Ca1 P2 Rh2 (I4/mmm, #139), r²SCAN geometry by DFT-PBEsol => ballistic conductance per unit area across the (001) plane 0.505 ×10¹⁵ S/m², ballistic conductance per unit area across the (100) plane 0.304 ×10¹⁵ S/m², ballistic conductance per unit area across the (110) plane 0.303 ×10¹⁵ S/m², ballistic conductance per unit area across the (101) plane 0.333 ×10¹⁵ S/m², ballistic conductance per unit area across the (111) plane 0.321 ×10¹⁵ S/m²
Cd7 Sc1 (Cmcm, #63), r2SCAN-relaxed structure, a < c < b by r²SCAN + SOC => ballistic conductance per unit area across the (001) plane 0.412 ×10¹⁵ S/m², ballistic conductance per unit area across the (100) plane 0.413 ×10¹⁵ S/m², ballistic conductance per unit area across the (010) plane 0.429 ×10¹⁵ S/m², ballistic conductance per unit area across the (110) plane 0.425 ×10¹⁵ S/m², ballistic conductance per unit area across the (101) plane 0.416 ×10¹⁵ S/m², ballistic conductance per unit area across the (011) plane 0.442 ×10¹⁵ S/m²
CsCl-type HfRh, r²SCAN geometry by DFT-HSE06 (remark: the lattice has imaginary phonons at 295 K in one or more functionals) => ballistic conductance per unit area across the (001) plane 1.09 ×10¹⁵ S/m², ballistic conductance per unit area across the (110) plane 1.19 ×10¹⁵ S/m², ballistic conductance per unit area across the (111) plane 1.24 ×10¹⁵ S/m²
ThSi2-type BaGe2 (I41/amd, #141), r²SCAN geometry by DFT-PBEsol => ballistic conductance per unit area across the (001) plane 0.182 ×10¹⁵ S/m², ballistic conductance per unit area across the (100) plane 0.230 ×10¹⁵ S/m², ballistic conductance per unit area across the (110) plane 0.241 ×10¹⁵ S/m², ballistic conductance per unit area across the (101) plane 0.228 ×10¹⁵ S/m², ballistic conductance per unit area across the (111) plane 0.240 ×10¹⁵ S/m²
Ge5 Ru3 Y2 (Ibam, #72), r2SCAN-optimized geometry with lattice parameters c < a < b by r²SCAN + SOC => ballistic conductance per unit area across the (111) plane 0.101 ×10¹⁵ S/m²
YIrGe (Pnma), r2SCAN structure, axes b < a < c by DFT-r2SCAN => ballistic conductance per unit area across the (001) plane 0.228 ×10¹⁵ S/m², ballistic conductance per unit area across the (100) plane 0.211 ×10¹⁵ S/m², ballistic conductance per unit area across the (010) plane 0.284 ×10¹⁵ S/m², ballistic conductance per unit area across the (110) plane 0.268 ×10¹⁵ S/m², ballistic conductance per unit area across the (101) plane 0.228 ×10¹⁵ S/m², ballistic conductance per unit area across the (011) plane 0.294 ×10¹⁵ S/m²
SrIr2B2 (Fddd), r2SCAN structure, axes a < b < c by DFT-r2SCAN => ballistic conductance per unit area across the (001) plane 0.119 ×10¹⁵ S/m², ballistic conductance per unit area across the (100) plane 0.168 ×10¹⁵ S/m², ballistic conductance per unit area across the (010) plane 0.226 ×10¹⁵ S/m², ballistic conductance per unit area across the (110) plane 0.188 ×10¹⁵ S/m², ballistic conductance per unit area across the (101) plane 0.172 ×10¹⁵ S/m², ballistic conductance per unit area across the (011) plane 0.196 ×10¹⁵ S/m²
MgCuSn (F-43m), r2SCAN structure by r²SCAN + SOC => ballistic conductance per unit area across the (001) plane 0.685 ×10¹⁵ S/m², ballistic conductance per unit area across the (110) plane 0.675 ×10¹⁵ S/m², ballistic conductance per unit area across the (111) plane 0.703 ×10¹⁵ S/m²